## SnGeSi2C2 [I-4m2, No. 119], superlattice with 1/1 periodicity
LDA results
average DOS within approximately ±0.4 eV of the Fermi level: 0.292 states/eV per atom

## BaSrNi2Zn2Si4 [C222, No. 21]
PET-OMat-S (machine-learned potential) results
Debye temperature from elastic constants: 374.1 K

## TaMnNi2 [I4/mmm]
r2SCAN results
ΔHf: -0.19 eV atom⁻¹

## CaCe3Se2S2 [Cmmm], 1 + 1 superlattice
PBEsol results
density: 5.964 g/cm^3
⟨dNN⟩: 2.850 Å
unit-cell edge length a: 8.173 Å
b-axis lattice constant: 11.45 Å
cell parameter along the c axis: 4.059 Å
Se–neighbour distance averaged over the 6 closest atoms: 2.875 Å

## Zr8Rh2CuAg [Pmmm], 1 + 1 superlattice
AM05 results
average DOS within approximately ±0.4 eV of the Fermi level: 0.692 states/eV per atom

## SrCaMgGa7 [P-4m2, No. 115], superlattice with 2/2 periodicity
PBEsol results
ΔHf: -0.40 eV atom⁻¹

## Ir2SiGeP2 [Pm, No. 6], superlattice with 1/1 periodicity
r2SCAN results
density: 9.724 g/cm^3
⟨dNN⟩: 2.340 Å
unit-cell edge length a: 5.336 Å
b-axis lattice constant: 2.886 Å
cell parameter along the c axis: 6.066 Å
lattice angle β of the conventional cell: 90.69 °

## PuRh3B2 [P6/mmm]
HSE06 results
magnetic moment per atom: 0.96 μB per atom

## Zr4CoRh [P4/mmm, No. 123], superlattice with 1/1 periodicity
PBEsol results
mean atomic volume: 18.2 Å³/atom

## ZnSnO3, freestanding sheet, parallel-stacked bilayer, O on top of Zn
HSE06+D3(BJ) results
calculated minimum direct band gap: 0.273 eV

## TaNbAl6 [P4/mmm, No. 123], superlattice with 1/1 periodicity
PBEsol results
ΔHf: -0.38 eV atom⁻¹

## Sc2NiPd [P4/mmm, No. 123], superlattice with 1/1 periodicity
LDA results
average DOS within approximately ±0.4 eV of the Fermi level: 0.719 states/eV per atom